Relaxed structures from a DFT study of interstitial H in amorphous In-Ga-Mg oxide (In:Ga:Mg = 1:1:1)

They can include metastable forms and reference structures, such as a clean host or a free molecule. Learned potentials proposed many of the starting structures, and made any amorphous part.

A periodic cell (Ga22HIn22Mg22O88, charge +1), relaxed in HSE06:
155
Lattice="12.4288 0 0 0 12.4288 0 0 0 12.4288" pbc="T T T"
O 8.391 11.423 0.305
In 1.895 0.11 0.375
O 8.401 1.719 0.42
Ga 1.334 4.42 0.414
In 6.694 4.593 0.506
O 8.463 5.6 0.457
O 5.458 6.345 0.523
Mg 6.668 0.926 0.591
Ga 9.587 0.369 0.673
O 0.235 2.718 0.717
O 5.715 2.83 0.661
Ga 11.398 6.882 0.721
In 1.889 8.782 0.67
Ga 8.451 9.642 0.694
Ga 11.085 3.776 0.895
O 3.132 1.7 1.033
O 2.394 6.64 0.96
O 12.341 8.439 1.002
O 12.168 5.254 1.145
O 4.953 9.704 1.674
In 6.251 7.99 1.776
O 2.095 4.129 2.143
O 10.912 10.744 2.085
O 5.788 0.277 2.161
O 1.06 0.219 2.264
O 10.349 0.884 2.34
O 9.966 3.851 2.337
O 10.46 7.016 2.323
O 8.132 8.892 2.308
H 3.434 9.491 2.433
In 8.899 5.692 2.544
O 7.01 4.73 2.623
Ga 2.398 5.865 2.61
O 2.476 9.355 2.595
In 1.092 2.301 2.669
In 4.11 1.315 2.848
In 11.208 8.872 2.848
Ga 5.231 11.097 2.828
Ga 9.555 2.295 3.167
O 7.806 1.767 3.325
O 3.599 11.779 3.363
Ga 10.75 11.928 3.522
Ga 6.778 3.238 3.576
O 1.138 6.712 3.598
O 3.874 5.67 3.714
O 6.236 7.77 3.839
In 1.587 11.266 3.752
O 5.107 2.721 4.086
O 12.407 3.326 4.06
O 0.326 9.56 4.087
Mg 8.126 9.582 4.13
O 6.459 10.798 4.129
O 2.585 2.042 4.195
Mg 7.551 0.034 4.337
Mg 1.981 8.348 4.331
O 9.224 11.381 4.446
In 0.118 5.245 4.635
O 8.7 5.938 4.612
Ga 4.801 6.991 4.637
O 10.042 8.8 4.723
O 11.997 0.122 4.762
O 10.031 2.303 4.936
In 3.455 3.924 4.852
O 3.895 8.542 5.025
O 7.231 3.524 5.418
Ga 9.718 7.15 5.419
Mg 11.89 2.148 5.535
Mg 5.692 9.581 5.458
Mg 12.094 8.659 5.728
O 1.899 5.024 5.844
Mg 7.266 5.391 5.794
O 11.505 6.623 5.765
O 2.036 11.409 5.812
Mg 2.748 0.923 5.937
Ga 8.662 2.489 6.049
O 5.421 5.956 6.039
O 7.533 0.974 6.094
O 4.607 0.391 6.272
In 5.691 2.126 6.255
O 1.454 8.249 6.276
O 7.638 9.598 6.28
In 9.495 10.503 6.478
O 3.781 3.01 6.711
In 0.185 11.806 6.667
Mg 3.072 9.232 6.803
O 1.065 1.576 6.889
O 11.744 3.72 6.893
O 11.514 10.009 6.96
Mg 1.954 6.632 7.144
O 9.414 7.287 7.219
O 4.848 10.015 7.181
In 1.372 3.693 7.361
O 7.693 5.11 7.693
Mg 11.074 6.285 7.714
Ga 4.884 11.759 7.717
O 9.844 12.118 7.665
O 9.104 2.632 7.819
O 3.629 7.37 7.829
Ga 5.144 6.325 7.853
In 8.035 0.701 8.199
Mg 6.667 9.687 8.216
O 6.268 2.33 8.296
Ga 8.092 6.769 8.319
Ga 10.76 3.261 8.417
O 6.444 7.579 8.405
O 1.143 5.561 8.556
O 6.535 11.722 8.584
Mg 12.373 9.481 8.732
O 0.412 11.914 8.717
Mg 4.282 2.946 8.788
Ga 6.893 3.973 8.905
O 5.178 4.78 8.87
Mg 1.035 1.397 9.025
O 11.602 7.685 9.018
O 3.662 12.283 9.028
O 2.325 3.171 9.145
O 1.976 9.509 9.064
O 10.603 4.963 9.153
O 11.578 1.947 9.418
Mg 10.769 12.239 9.491
In 3.544 8.319 9.726
O 8.179 9.65 9.722
Ga 2.244 4.835 10.04
O 8.838 0.569 10.111
Mg 12.149 6.024 10.051
O 8.475 6.944 10.104
O 5.316 9.341 10.052
In 1.92 11.303 10.108
In 10.005 8.544 10.247
O 11.231 10.298 10.173
O 3.299 6.336 10.406
O 7.733 3.892 10.55
Mg 6.958 8.252 10.468
Ga 4.614 0.274 10.573
O 4.468 2.079 10.631
Mg 7.766 11.418 10.643
O 1.278 0.822 10.954
In 9.388 5.231 10.988
Mg 8.803 2.278 11.08
O 0.785 4.812 11.133
Mg 11.973 1.873 11.393
O 10.897 6.653 11.437
O 6.068 12.064 11.506
O 10.4 3.373 11.679
O 3.489 11.598 11.652
O 3.542 8.49 11.911
O 11.034 0.175 11.978
O 3.182 4.364 12.021
In 5.054 10.116 12.005
Ga 3.779 6.378 12.184
O 1.137 10.593 12.175
Ga 4.07 2.785 12.271
O 6.886 8.902 12.332
O 9.962 9.061 12.314
In 11.473 10.527 12.309

A periodic cell (Ga22HIn22Mg22O88, charge +1), relaxed in r2SCAN:
155
Lattice="12.4288 0 0 0 12.4288 0 0 0 12.4288" pbc="T T T"
O 6.812 8.835 0.086
O 5.263 6.116 0.308
In 2.017 0.054 0.368
Ga 1.312 4.479 0.406
O 8.388 1.673 0.484
In 6.737 4.564 0.498
O 8.372 5.837 0.506
O 8.383 11.354 0.518
O 5.72 2.798 0.643
O 2.117 6.317 0.644
O 0.178 2.781 0.739
Ga 9.599 0.341 0.751
Mg 6.631 0.947 0.762
Ga 11.377 6.895 0.813
In 2.001 8.648 0.8
Ga 8.409 9.526 0.818
O 3.282 1.593 0.981
Ga 11.008 3.793 0.958
O 12.378 8.413 1.111
O 12.136 5.262 1.32
In 5.233 7.929 1.445
O 4.723 9.962 1.487
O 2.21 4.14 2.08
O 11.011 10.861 2.118
O 1.041 0.331 2.215
O 5.87 0.261 2.447
O 10.372 1 2.351
O 3.129 7.877 2.429
O 10.095 4.003 2.534
Ga 2.59 5.958 2.48
In 8.269 6.571 2.55
O 8.666 8.789 2.476
O 7.017 4.787 2.592
O 10.565 6.897 2.563
In 1.082 2.395 2.663
In 11.107 8.957 2.848
In 4.096 1.302 2.903
Ga 5.114 11.031 2.88
Ga 9.538 2.404 3.185
O 6.271 7.492 3.186
O 7.804 1.864 3.312
O 3.451 11.711 3.262
Ga 10.693 12.04 3.532
Ga 6.794 3.352 3.597
In 11.687 5.341 3.652
O 3.981 5.616 3.698
O 1.226 6.408 3.761
In 1.429 11.47 3.834
O 0.61 9.477 3.861
O 5.133 2.758 4.099
O 0.047 3.479 4.098
O 6.449 10.646 4.063
Mg 7.384 0.08 4.193
O 2.565 2.034 4.194
Mg 2.256 8.284 4.221
Mg 8.215 9.699 4.151
O 9.16 11.486 4.415
Ga 5.011 6.972 4.453
H 1.488 5.928 4.613
O 8.551 6.277 4.617
O 12.017 0.092 4.741
In 3.433 3.929 4.819
O 10.177 8.964 4.837
O 10.039 2.253 4.953
O 4.195 8.552 5.008
O 7.309 3.552 5.443
Mg 11.868 2.314 5.538
O 11.499 6.571 5.516
Ga 9.774 7.267 5.465
Mg 12.258 8.676 5.615
Mg 5.791 9.67 5.598
O 2.107 5.137 5.889
Mg 7.41 5.4 5.898
O 2.057 11.545 5.864
O 4.668 0.356 6.007
Mg 2.765 1.06 6.007
O 5.623 6.122 5.984
O 7.512 0.921 6.099
Ga 8.672 2.411 6.08
O 1.617 8.225 6.138
In 5.715 2.146 6.214
O 7.684 9.659 6.316
In 9.581 10.531 6.477
O 3.766 2.888 6.677
In 0.2 11.903 6.717
O 0.956 1.677 6.839
Mg 3.196 9.16 6.782
O 11.648 10.025 6.929
O 11.571 3.823 6.971
In 1.237 3.814 7.206
Mg 2.008 6.651 7.162
O 9.534 7.23 7.267
O 4.871 10.076 7.254
Mg 11.227 6.076 7.6
Ga 4.728 11.856 7.558
O 7.742 5.131 7.801
Ga 5.217 6.416 7.793
O 3.683 7.441 7.842
O 9.777 12.087 7.767
O 9.068 2.581 7.864
In 7.949 0.707 8.273
O 6.27 2.38 8.271
Ga 8.17 6.815 8.361
O 6.514 7.639 8.427
Mg 6.574 9.762 8.419
Ga 10.677 3.275 8.52
O 0.93 5.612 8.466
Mg 4.208 2.985 8.707
O 3.517 0.107 8.785
O 5.139 4.843 8.789
Mg 12.379 9.478 8.758
O 0.362 12.024 8.754
O 6.188 11.963 8.787
Mg 1.001 1.515 9.039
O 2.216 3.196 9
Ga 6.836 4.017 8.956
O 11.574 7.703 9.044
O 1.985 9.545 9.06
O 10.512 4.983 9.237
O 11.525 1.972 9.51
Mg 10.77 12.293 9.577
In 3.507 8.314 9.791
O 8.118 9.757 9.888
Ga 2.03 4.756 9.967
In 1.996 11.431 9.966
Mg 12.055 6.065 10.08
O 5.324 9.324 10.072
O 8.808 0.603 10.172
O 8.493 7.026 10.161
O 11.291 10.32 10.244
Ga 4.878 0.286 10.252
O 3.027 6.308 10.257
In 10.025 8.59 10.31
O 4.561 2.074 10.486
Mg 6.965 8.248 10.598
O 7.637 3.941 10.65
Mg 7.907 11.468 10.929
O 1.265 0.833 10.992
O 0.612 4.712 11.115
In 9.333 5.293 11.069
Mg 8.727 2.303 11.156
O 3.582 11.659 11.35
Mg 11.982 1.873 11.471
O 10.892 6.668 11.539
O 6.138 12.159 11.581
O 10.277 3.432 11.774
O 3.102 4.178 11.787
In 5.101 10.284 11.921
O 11.002 0.152 11.99
Ga 3.615 6.074 11.967
O 3.662 8.327 11.986
Ga 4.122 2.684 12.156
O 9.979 9.079 12.398
O 1.29 10.514 12.39
In 11.584 10.525 12.384

A periodic cell (Ga22HIn22Mg22O88, charge +1), relaxed in HSE06:
155
Lattice="12.4288 0 0 0 12.4288 0 0 0 12.4288" pbc="T T T"
O 1.264 10.525 0.042
O 6.804 8.833 0.087
O 5.241 6.124 0.321
In 2.013 0.059 0.371
Ga 1.304 4.479 0.402
O 8.357 1.656 0.473
In 6.709 4.588 0.538
O 8.341 5.835 0.517
O 8.379 11.34 0.519
O 5.717 2.822 0.591
Mg 6.594 0.963 0.733
O 0.176 2.779 0.73
O 2.117 6.309 0.653
Ga 9.568 0.339 0.755
Ga 11.38 6.873 0.82
In 1.991 8.65 0.811
Ga 8.408 9.515 0.815
O 3.313 1.571 0.96
Ga 11.009 3.785 0.958
O 12.386 8.379 1.116
O 12.135 5.248 1.327
In 5.222 7.938 1.439
O 4.745 9.967 1.488
O 2.201 4.136 2.069
O 11.026 10.837 2.125
O 1.071 0.365 2.227
O 5.86 0.292 2.425
O 10.35 0.978 2.353
O 3.128 7.871 2.421
O 10.109 3.98 2.538
Ga 2.585 5.95 2.483
O 8.659 8.773 2.466
O 7.027 4.775 2.615
In 8.266 6.577 2.557
O 10.574 6.893 2.565
In 1.079 2.417 2.669
In 11.164 8.942 2.845
In 4.09 1.316 2.898
Ga 5.128 11.06 2.865
Ga 9.556 2.392 3.205
O 6.263 7.464 3.154
O 7.821 1.865 3.341
O 3.465 11.729 3.254
Ga 10.709 12.025 3.523
Ga 6.805 3.343 3.621
In 11.682 5.344 3.658
O 3.967 5.608 3.709
O 1.229 6.4 3.766
O 0.662 9.489 3.848
In 1.45 11.485 3.822
O 6.461 10.674 4.045
O 5.14 2.756 4.109
O 0.033 3.483 4.093
Mg 8.24 9.713 4.121
Mg 7.407 0.084 4.202
O 2.578 2.069 4.186
Mg 2.279 8.284 4.205
Ga 5.032 6.948 4.438
O 9.18 11.488 4.414
H 1.49 5.931 4.614
O 8.562 6.3 4.616
O 12.025 0.065 4.738
In 3.449 3.934 4.843
O 10.262 8.962 4.812
O 10.048 2.244 4.973
O 4.24 8.536 4.989
O 7.319 3.554 5.46
O 11.5 6.556 5.519
Ga 9.789 7.291 5.459
Mg 11.872 2.336 5.55
Mg 12.294 8.698 5.609
Mg 5.864 9.647 5.573
O 2.069 11.595 5.835
O 2.113 5.128 5.906
Mg 7.429 5.409 5.894
O 4.664 0.375 6.021
Mg 2.769 1.089 5.996
O 5.639 6.125 5.982
O 7.509 0.921 6.107
Ga 8.672 2.402 6.088
O 1.657 8.232 6.126
In 5.721 2.145 6.222
O 7.772 9.58 6.175
In 9.6 10.531 6.445
O 3.787 2.897 6.681
Mg 3.3 9.077 6.725
In 0.237 11.9 6.702
O 0.959 1.701 6.835
O 11.666 10.039 6.924
O 11.571 3.824 6.992
In 1.223 3.831 7.215
Mg 2.006 6.654 7.161
O 4.92 10.068 7.218
O 9.541 7.226 7.258
Ga 4.723 11.842 7.539
Mg 11.213 6.08 7.605
O 7.742 5.152 7.798
Ga 5.235 6.419 7.792
O 9.714 12.036 7.785
O 9.073 2.566 7.866
O 3.689 7.433 7.858
In 7.935 0.701 8.281
O 6.28 2.384 8.267
Ga 8.177 6.833 8.357
O 6.521 7.654 8.416
Ga 10.665 3.28 8.532
O 0.921 5.636 8.469
Mg 6.511 9.77 8.502
Mg 4.208 3.01 8.704
O 0.357 12.04 8.732
O 3.514 0.047 8.784
O 5.157 4.847 8.78
Mg 12.354 9.485 8.775
O 6.173 11.953 8.779
Ga 6.851 4.02 8.943
Mg 0.976 1.528 9.039
O 2.205 3.218 8.996
O 11.541 7.72 9.072
O 10.499 4.985 9.243
O 1.929 9.529 9.162
O 11.512 1.976 9.52
Mg 10.744 12.285 9.555
In 3.467 8.306 9.811
O 8.088 9.759 9.908
Ga 2.009 4.78 9.96
In 1.98 11.442 9.955
Mg 12.019 6.075 10.09
O 5.291 9.295 10.092
Ga 4.852 0.267 10.244
O 8.79 0.605 10.173
O 8.491 7.037 10.159
O 11.268 10.34 10.246
O 3.045 6.301 10.261
In 10.007 8.607 10.321
O 4.529 2.053 10.464
O 7.653 3.944 10.626
Mg 6.961 8.242 10.616
Mg 7.899 11.472 10.943
O 1.247 0.811 10.993
O 0.609 4.749 11.118
In 9.309 5.295 11.078
Mg 8.714 2.307 11.16
O 3.557 11.643 11.348
Mg 11.964 1.845 11.479
O 10.861 6.653 11.56
O 6.113 12.143 11.57
O 10.254 3.438 11.787
O 3.088 4.173 11.784
In 5.08 10.28 11.923
O 10.979 0.152 12.011
Ga 3.602 6.06 11.976
O 3.634 8.337 11.997
Ga 4.112 2.682 12.131
O 9.983 9.098 12.387
In 11.572 10.546 12.383

A periodic cell (Ga22HIn22Mg22O88, charge -1), relaxed in r2SCAN:
155
Lattice="12.4288 0 0 0 12.4288 0 0 0 12.4288" pbc="T T T"
O 6.814 8.811 0.09
O 5.28 6.163 0.292
In 1.964 0.055 0.367
Ga 1.326 4.505 0.433
O 8.387 1.659 0.492
In 6.713 4.585 0.519
O 8.367 5.827 0.524
O 8.389 11.344 0.525
O 5.711 2.808 0.65
Mg 6.628 0.945 0.742
O 2.102 6.335 0.662
Ga 9.604 0.333 0.77
O 0.175 2.769 0.764
Ga 11.463 6.909 0.841
Ga 8.402 9.512 0.824
O 3.291 1.576 0.966
Ga 11.016 3.79 0.994
In 2.055 8.82 0.968
O 12.383 8.491 1.059
O 12.147 5.249 1.315
In 5.291 7.925 1.531
O 4.837 9.979 1.54
O 2.221 4.135 2.09
H 2.066 10.268 2.074
O 11.01 10.845 2.12
O 1.071 0.342 2.236
O 5.924 0.3 2.449
O 10.373 0.981 2.375
O 10.07 4.003 2.533
Ga 2.562 5.979 2.527
O 3.31 7.8 2.457
O 8.665 8.766 2.473
O 7.013 4.793 2.611
In 8.341 6.533 2.582
O 10.611 6.899 2.586
In 1.096 2.401 2.68
In 4.133 1.366 2.882
In 11.152 8.945 2.885
Ga 5.152 11.089 2.91
Ga 9.583 2.41 3.217
O 6.327 7.486 3.279
O 7.844 1.877 3.351
O 3.569 11.834 3.425
O 1.16 6.623 3.523
Ga 10.732 12.019 3.546
Ga 6.823 3.355 3.623
In 11.929 5.438 3.731
O 3.99 5.581 3.735
In 1.515 11.353 3.747
O 0.502 9.461 3.998
O 5.161 2.763 4.124
O 0.03 3.469 4.103
O 6.48 10.664 4.093
Mg 7.429 0.084 4.196
O 2.589 2.067 4.199
Mg 2.181 8.173 4.25
Mg 8.213 9.669 4.151
O 9.183 11.466 4.424
Ga 4.981 6.973 4.472
O 12.051 0.094 4.743
O 8.579 6.221 4.652
In 3.427 3.94 4.872
O 10.098 8.938 4.866
O 10.061 2.22 4.989
O 4.173 8.548 5.048
Mg 11.9 2.283 5.547
O 7.325 3.546 5.472
Ga 9.775 7.236 5.502
O 11.518 6.601 5.61
Mg 5.76 9.696 5.613
Mg 12.236 8.64 5.684
O 2.081 11.491 5.826
Mg 7.392 5.394 5.918
Mg 2.788 1.016 5.955
O 2.162 5.078 6.01
O 5.619 6.13 6.016
O 4.687 0.315 6.063
O 7.526 0.914 6.106
Ga 8.688 2.403 6.102
In 5.725 2.113 6.219
O 1.596 8.214 6.194
O 7.638 9.677 6.392
In 9.556 10.525 6.487
O 3.802 2.831 6.7
In 0.247 11.86 6.691
O 0.99 1.645 6.847
Mg 3.163 9.159 6.805
O 11.616 10.023 6.949
O 11.58 3.787 6.988
Mg 1.996 6.622 7.165
In 1.234 3.789 7.258
O 9.519 7.235 7.308
O 4.847 10.056 7.289
Ga 4.697 11.832 7.618
Mg 11.243 6.107 7.656
O 7.75 5.112 7.816
Ga 5.19 6.405 7.818
O 9.728 12.082 7.778
O 9.066 2.577 7.889
O 3.665 7.429 7.872
In 7.921 0.7 8.293
O 6.289 2.362 8.285
Ga 8.154 6.793 8.389
Mg 6.568 9.745 8.42
Ga 10.679 3.271 8.534
O 0.918 5.611 8.513
O 6.498 7.61 8.472
Mg 4.215 2.962 8.71
O 0.353 12.003 8.747
O 3.486 0.069 8.846
O 5.145 4.819 8.803
Mg 12.356 9.489 8.765
O 6.174 11.948 8.821
Mg 1.027 1.48 9.047
O 2.235 3.188 9.033
Ga 6.845 4 8.972
O 1.971 9.548 9.017
O 11.572 7.701 9.073
O 10.52 4.979 9.261
O 11.528 1.96 9.509
Mg 10.756 12.294 9.555
In 3.464 8.332 9.81
O 8.085 9.736 9.893
Ga 2.061 4.751 10.007
Mg 12.074 6.061 10.12
O 5.302 9.311 10.09
In 1.922 11.383 10.055
O 8.795 0.597 10.187
O 8.484 7.005 10.188
O 11.202 10.332 10.194
Ga 4.842 0.263 10.296
O 3.039 6.321 10.284
In 9.994 8.584 10.298
O 4.577 2.067 10.497
Mg 6.936 8.226 10.608
O 7.652 3.934 10.663
Mg 7.896 11.451 10.935
O 1.28 0.905 10.992
O 0.623 4.686 11.133
In 9.353 5.289 11.109
Mg 8.743 2.297 11.172
O 3.576 11.659 11.401
Mg 11.991 1.898 11.474
O 10.909 6.662 11.578
O 6.133 12.139 11.599
O 10.291 3.425 11.793
O 3.124 4.206 11.795
O 11 0.164 12.001
Ga 3.595 6.158 12.018
O 3.601 8.395 12.012
In 5.076 10.255 11.95
O 1.2 10.603 12.055
Ga 4.109 2.693 12.154
In 11.549 10.506 12.349
O 9.948 9.081 12.366

A periodic cell (Ga22HIn22Mg22O88, charge -1), relaxed in HSE06:
155
Lattice="12.4288 0 0 0 12.4288 0 0 0 12.4288" pbc="T T T"
O 6.807 8.804 0.084
O 5.261 6.166 0.308
In 1.959 0.069 0.373
Ga 1.316 4.505 0.434
O 8.354 1.646 0.475
O 8.342 5.822 0.537
O 8.387 11.325 0.518
O 5.71 2.833 0.597
In 6.69 4.606 0.563
Mg 6.589 0.962 0.709
O 2.106 6.321 0.67
Ga 9.567 0.333 0.769
O 0.17 2.768 0.763
Ga 11.467 6.897 0.848
Ga 8.396 9.496 0.823
O 3.313 1.568 0.958
Ga 11.014 3.787 0.994
In 2.053 8.834 0.974
O 12.402 8.468 1.06
O 12.143 5.241 1.324
In 5.276 7.932 1.525
O 4.868 9.982 1.535
H 2.098 10.299 2.035
O 2.209 4.133 2.086
O 11.032 10.818 2.134
O 1.098 0.37 2.249
O 5.904 0.328 2.417
O 10.343 0.954 2.374
O 10.069 3.973 2.528
Ga 2.554 5.975 2.527
O 3.302 7.799 2.452
O 8.633 8.75 2.469
O 7.026 4.776 2.635
In 8.333 6.545 2.589
O 10.625 6.908 2.591
In 1.091 2.422 2.688
In 4.121 1.369 2.886
In 11.231 8.932 2.889
Ga 5.169 11.112 2.89
Ga 9.589 2.394 3.228
O 6.312 7.445 3.244
O 7.851 1.869 3.375
O 3.58 11.836 3.412
O 1.163 6.622 3.531
Ga 10.744 12.006 3.54
Ga 6.827 3.339 3.643
In 11.936 5.449 3.744
O 3.968 5.573 3.748
In 1.535 11.379 3.751
O 0.57 9.473 3.99
O 5.162 2.755 4.134
O 0.018 3.48 4.101
Mg 8.244 9.681 4.142
O 6.494 10.691 4.073
Mg 7.453 0.082 4.213
O 2.593 2.092 4.198
Mg 2.205 8.169 4.235
O 9.202 11.469 4.429
Ga 5 6.943 4.46
O 12.047 0.077 4.749
O 8.591 6.253 4.651
O 10.181 8.943 4.837
In 3.434 3.941 4.894
O 10.064 2.217 4.999
O 4.223 8.528 5.032
O 7.332 3.546 5.484
Ga 9.795 7.263 5.495
Mg 11.899 2.301 5.555
O 11.529 6.603 5.619
Mg 5.825 9.674 5.585
Mg 12.277 8.656 5.68
O 2.084 11.549 5.805
Mg 7.413 5.401 5.908
Mg 2.788 1.047 5.959
O 2.169 5.064 6.037
O 5.634 6.124 6.013
O 4.676 0.335 6.082
O 7.521 0.915 6.113
Ga 8.687 2.396 6.106
In 5.728 2.111 6.229
O 1.639 8.216 6.185
O 7.718 9.614 6.261
In 9.581 10.528 6.461
O 3.821 2.843 6.705
In 0.273 11.865 6.69
Mg 3.266 9.071 6.757
O 0.988 1.666 6.85
O 11.637 10.035 6.944
O 11.577 3.785 7.003
Mg 1.995 6.62 7.168
In 1.214 3.802 7.274
O 9.525 7.241 7.298
O 4.893 10.047 7.251
Ga 4.692 11.816 7.605
Mg 11.231 6.129 7.67
O 7.755 5.131 7.806
Ga 5.21 6.404 7.815
O 9.684 12.047 7.787
O 9.069 2.566 7.888
O 3.675 7.415 7.886
In 7.908 0.694 8.297
O 6.298 2.365 8.281
Ga 8.164 6.807 8.383
Ga 10.667 3.278 8.542
O 0.909 5.63 8.52
O 6.508 7.621 8.458
Mg 6.52 9.749 8.479
Mg 4.219 2.99 8.71
O 0.348 12.014 8.74
O 5.17 4.823 8.797
Mg 12.334 9.494 8.78
O 6.171 11.932 8.802
O 3.484 12.425 8.856
O 2.228 3.208 9.031
Ga 6.867 4.001 8.955
Mg 1.005 1.49 9.057
O 11.542 7.713 9.098
O 1.921 9.527 9.107
O 10.509 4.984 9.265
O 11.513 1.966 9.518
Mg 10.731 12.291 9.536
In 3.431 8.321 9.829
O 8.063 9.736 9.901
Ga 2.042 4.768 10.007
Mg 12.043 6.066 10.131
O 5.273 9.286 10.1
In 1.891 11.382 10.076
O 8.778 0.597 10.183
O 8.484 7.013 10.184
O 11.174 10.346 10.192
Ga 4.807 0.243 10.292
O 3.055 6.313 10.29
In 9.977 8.597 10.308
O 4.545 2.045 10.479
O 7.676 3.935 10.632
Mg 6.932 8.222 10.615
Mg 7.885 11.452 10.94
O 1.268 0.904 10.997
O 0.619 4.715 11.139
In 9.332 5.29 11.118
Mg 8.735 2.299 11.17
O 3.553 11.647 11.415
Mg 11.971 1.879 11.483
O 10.884 6.648 11.598
O 6.109 12.122 11.581
O 10.273 3.429 11.803
O 3.111 4.2 11.793
In 5.058 10.248 11.947
O 10.973 0.167 12.016
Ga 3.586 6.135 12.025
O 3.578 8.406 12.019
Ga 4.099 2.691 12.134
O 1.159 10.64 12.072
In 11.525 10.527 12.345
O 9.95 9.091 12.363

A periodic cell (Ga22HIn22Mg22O88, charge -1), relaxed in r2SCAN:
155
Lattice="12.4288 0 0 0 12.4288 0 0 0 12.4288" pbc="T T T"
O 6.834 8.82 0.032
O 5.362 6.045 0.338
In 2.019 0.056 0.367
Ga 1.343 4.469 0.418
O 8.417 1.678 0.496
In 6.811 4.514 0.527
O 8.443 5.787 0.527
In 1.946 8.505 0.506
O 5.781 2.749 0.645
O 2.216 6.251 0.604
O 8.337 11.396 0.572
O 0.188 2.787 0.743
Ga 9.619 0.336 0.788
Mg 6.681 0.876 0.775
Ga 11.368 6.905 0.838
Ga 8.368 9.543 0.821
O 3.344 1.534 0.985
Ga 11.015 3.818 0.972
O 12.326 8.472 1.072
O 12.149 5.279 1.272
In 5.164 7.939 1.437
O 4.902 10.028 1.48
O 2.165 4.161 2.148
O 10.976 10.866 2.122
O 1.053 0.349 2.226
O 3.105 7.97 2.325
O 10.388 1.004 2.386
O 5.91 0.3 2.507
O 10.121 4.006 2.544
Ga 2.492 6.052 2.505
O 8.645 8.797 2.469
O 7.059 4.783 2.615
In 8.279 6.591 2.558
O 10.566 6.908 2.585
In 1.063 2.408 2.687
In 4.112 1.311 2.928
In 11.171 8.96 2.865
Ga 5.151 11.057 2.902
Ga 9.58 2.428 3.219
O 6.25 7.482 3.164
O 3.476 11.722 3.267
O 7.844 1.878 3.35
O 1.094 6.687 3.505
Ga 6.812 3.35 3.611
Ga 10.709 12.032 3.555
In 11.906 5.443 3.718
O 3.93 5.665 3.675
In 1.462 11.501 3.849
O 0.57 9.573 3.914
O 5.128 2.805 4.094
O 0.039 3.486 4.127
O 6.469 10.665 4.098
Mg 7.4 0.092 4.216
O 2.567 2.035 4.202
Mg 2.19 8.27 4.169
Mg 8.226 9.701 4.155
Ga 4.977 6.993 4.439
O 9.171 11.493 4.442
O 8.515 6.329 4.642
O 12.026 0.123 4.759
In 3.388 3.969 4.784
O 10.176 8.97 4.838
O 10.048 2.268 4.998
O 4.169 8.563 4.994
O 7.308 3.571 5.462
Ga 9.777 7.273 5.478
Mg 11.875 2.339 5.574
O 11.507 6.611 5.594
Mg 12.248 8.696 5.628
Mg 5.77 9.646 5.584
O 2.141 5.1 5.944
Mg 7.369 5.43 5.895
O 2.074 11.594 5.883
O 4.681 0.374 5.971
Mg 2.774 1.101 6.03
O 5.588 6.151 5.99
O 7.518 0.943 6.111
Ga 8.673 2.436 6.11
O 1.603 8.27 6.13
In 5.711 2.17 6.207
O 7.677 9.647 6.313
In 9.566 10.518 6.5
O 3.778 2.881 6.676
In 0.213 11.917 6.725
O 0.958 1.696 6.864
Mg 3.123 9.214 6.881
O 11.64 10.051 6.941
O 11.588 3.838 7.003
Mg 2 6.662 7.072
In 1.248 3.835 7.238
O 4.857 10.101 7.217
O 9.521 7.303 7.284
Ga 4.704 11.874 7.524
Mg 11.225 6.157 7.652
O 7.807 5.136 7.776
Ga 5.154 6.438 7.808
O 9.754 12.091 7.776
O 9.079 2.598 7.896
O 3.625 7.45 7.886
In 7.937 0.711 8.285
O 6.305 2.372 8.264
Ga 8.153 6.834 8.348
O 6.491 7.632 8.417
Mg 6.497 9.764 8.422
Ga 10.689 3.312 8.546
O 0.977 5.679 8.497
O 3.507 0.158 8.748
Mg 4.223 2.985 8.703
O 5.193 4.814 8.722
Mg 12.399 9.489 8.756
O 6.16 11.971 8.769
O 0.346 12.063 8.765
Ga 6.889 4.016 8.922
O 2.044 9.652 8.854
O 2.231 3.214 9.021
O 11.554 7.736 9.031
Mg 1.005 1.542 9.057
O 10.558 5.023 9.259
O 11.521 1.992 9.529
Mg 10.77 12.298 9.571
Ga 2.057 4.806 9.946
In 3.316 8.27 9.893
O 8.069 9.764 9.854
In 2 11.448 9.945
O 5.23 9.304 10.011
Mg 12.123 6.173 10.131
Ga 4.894 0.269 10.228
O 8.808 0.592 10.181
O 8.474 7.032 10.153
O 11.277 10.336 10.215
O 3.283 6.166 10.254
In 9.991 8.618 10.289
O 4.605 2.061 10.474
O 7.687 3.934 10.62
Mg 6.903 8.235 10.559
Mg 7.919 11.45 10.946
O 1.281 0.869 10.993
H 1.498 8.133 11.018
O 0.665 4.763 11.117
In 9.364 5.313 11.063
Mg 8.76 2.299 11.163
O 3.595 11.657 11.307
Mg 11.985 1.877 11.488
O 10.881 6.724 11.549
O 6.149 12.143 11.565
O 10.304 3.438 11.774
O 3.122 4.08 11.857
In 5.102 10.246 11.883
O 11.004 0.152 12.006
Ga 3.738 5.91 11.997
O 3.876 8.306 12.055
Ga 4.182 2.619 12.164
O 9.919 9.169 12.341
O 1.287 10.57 12.321
In 11.595 10.507 12.372
